Simulation summary

According to HSE06, oxygen vacancy with incorporated nitrogen near the interface between amorphous HfO2 and the amorphous InGa3Zn2O8 beneath it (5.8 Å into the a-HfO2 from interface 1) (remark: one site in one model; a lower structure may be missing; includes a wider rearrangement of the stack; not checked against measurements) has an E_reaction (passivation, N2 reservoir) at EF = E_midgap of amorphous InGa3Zn2O8, negative for exothermic of 1.01 eV and a reaction energy for passivating the defect with NH3 and liberating 3/2 H2, Fermi level at the middle of the amorphous InGa3Zn2O8 band gap (exothermic negative) of 2.13 eV.
According to HISS, oxygen vacancy with incorporated nitrogen near the interface between amorphous Al2O3 and the amorphous In3GaZn2O8 beneath it (2.6 Å into the a-In3GaZn2O8 from interface 1) (remark: one site in one model; the defect moves or rebonds away from this site; a lower structure may be missing; includes a wider rearrangement of the stack; not checked against measurements) has an E_reaction (passivation, N2 reservoir) at EF = E_midgap of amorphous In3GaZn2O8, negative for exothermic of 2.47 eV and a reaction energy for passivating the defect with NH3 and liberating 3/2 H2, Fermi level at the middle of the amorphous In3GaZn2O8 band gap (exothermic negative) of 3.69 eV.
According to r²SCAN, oxygen vacancy with incorporated nitrogen near the interface between amorphous Al2O3 and the amorphous InGaZnO4 beneath it (6.4 Å into the a-InGaZnO4 from interface 1) (remark: one site in one model; the defect moves or rebonds away from this site; a lower structure may be missing; includes a wider rearrangement of the stack; not checked against measurements) has an E_reaction (passivation, N2 reservoir) at EF = E_midgap of amorphous InGaZnO4, negative for exothermic of 1.70 eV and a reaction energy for passivating the defect with NH3 and liberating 3/2 H2, Fermi level at the middle of the amorphous InGaZnO4 band gap (exothermic negative) of 2.69 eV.
According to HISS, near-interfacial V_O defect with one N atom added, a-SiO2 on a-InGaZnO4, model #2 (1.2 Å into the a-InGaZnO4 from interface 1) (remark: one site in one model; the defect moves or rebonds away from this site; a nearby site is lower; a lower structure may be missing; not checked against measurements) has an E_reaction (passivation, N2 reservoir) at EF = E_midgap of amorphous InGaZnO4, negative for exothermic of 3.09 eV and a reaction energy for passivating the defect with NH3 and liberating 3/2 H2, Fermi level at the middle of the amorphous InGaZnO4 band gap (exothermic negative) of 4.31 eV.
At the HISS level, oxygen vacancy with incorporated nitrogen near the interface between amorphous HfO2 and the amorphous InGaZn4O7 beneath it (2.7 Å into the a-InGaZn4O7 from interface 1) (remark: one site in one model; includes a wider rearrangement of the stack; a lower structure may be missing; not checked against measurements) shows an E_reaction (passivation, N2 reservoir) at EF = E_midgap of amorphous InGaZn4O7, negative for exothermic of 2.43 eV and a reaction energy for passivating the defect with NH3 and liberating 3/2 H2, Fermi level at the middle of the amorphous InGaZn4O7 band gap (exothermic negative) of 3.65 eV.
At the HSE06 level, oxygen vacancy with incorporated nitrogen near the interface between amorphous HfO2 and the amorphous In3GaZn2O8 beneath it (0.5 Å into the a-In3GaZn2O8 from interface 1) (remark: one site in one model; a lower structure may be missing; includes a wider rearrangement of the stack; not checked against measurements) shows an E_reaction (passivation, N2 reservoir) at EF = E_midgap of amorphous In3GaZn2O8, negative for exothermic of 1.37 eV and a reaction energy for passivating the defect with NH3 and liberating 3/2 H2, Fermi level at the middle of the amorphous In3GaZn2O8 band gap (exothermic negative) of 2.49 eV.
According to HSE06, oxygen vacancy with incorporated nitrogen near the interface between amorphous HfO2 and the amorphous In2O3 beneath it (2.4 Å into the a-In2O3 from interface 1) (remark: one site in one model; a lower structure may be missing; includes a wider rearrangement of the stack; not checked against measurements) has an E_reaction (passivation, N2 reservoir) at EF = E_midgap of amorphous In2O3, negative for exothermic of 1.32 eV and a reaction energy for passivating the defect with NH3 and liberating 3/2 H2, Fermi level at the middle of the amorphous In2O3 band gap (exothermic negative) of 2.43 eV.
At the r²SCAN level, oxygen vacancy with incorporated nitrogen near the interface between amorphous Al2O3 and the amorphous InGaZn4O7 beneath it (0.4 Å into the a-Al2O3 from interface 2) (remark: one site in one model; a nearby site is lower; a lower state of another sort isn't counted; includes a wider rearrangement of the stack; an unsure charge correction; a lower structure may be missing; not checked against measurements) shows an E_reaction (passivation, N2 reservoir) at EF = E_midgap of amorphous InGaZn4O7, negative for exothermic of 2.10 eV and a reaction energy for passivating the defect with NH3 and liberating 3/2 H2, Fermi level at the middle of the amorphous InGaZn4O7 band gap (exothermic negative) of 3.09 eV.